First-principles data

Q: What does DFT (PBE) give for CrMgO6Y2 (P2_1/c)?
A: The ρ is 5.19 g cm⁻³, the formation energy ΔE_cp relative to the most competing phases is 26 meV per atom, the E_coh is 6.17 eV atom⁻¹ and the density of states at the Fermi level is 0.59 per eV per atom.

Experimentally, AlLa3 (hexagonal, P63/mmc) has a density of 5.971 g/cm³ (X-ray density).
Q: What does r2SCAN meta-GGA give for AlLa3 (Cmcm)?
A: The ρ is 5.70 g cm⁻³, the E_coh is 4.03 eV atom⁻¹ and the density of states at the Fermi level is 1.10 per eV per atom.